Calculated properties

crystal  symmetry  case  method  density of states within about 0.2 eV of the Fermi energy [states/eV per atom]  mean magnitude of the group velocity on the Fermi surface [10⁵ m/s]  strain energy per atom [meV atom⁻¹]  uniaxial normal stress (compression negative) [GPa]
Si3C  R3m  -4.5% uniaxial strain along [1-100], other dimensions held  LDA  0.222  8.638  15.45  -8.693